monoclinic HfO2 (P21/c), Ir on Hf's site, net spin 1 μB at charge 0 and 0 μB at charge -1 by DD-r2SCAN -> (0/-1) thermodynamic transition level above the valence band edge 3.03 eV, (0/-1) thermodynamic transition level below the conduction band edge 3.55 eV
4H-SiC, Ge incorporated on the C sublattice (Ge_C), on the 2b site with 4 Si neighbours at a mean 1.88 Å by G₀W₀@r2SCAN + r2SCAN relaxation energies (remark: the host's gap may be too narrow; not converged with the cell's size; not checked against measurements) -> (+1/0) thermodynamic transition level above the valence band edge 0.47 eV
NH₃_S defect in free-standing single-layer 2H-MoS₂ by dielectric-dependent range-separated hybrid r2SCAN (remark: such values missed their lab check) -> (+2/+1) thermodynamic transition level above the valence band edge -0.14 eV, (+2/+1) thermodynamic transition level below the conduction band edge 2.89 eV, ε(+2/+1) vs. vacuum -6.80 eV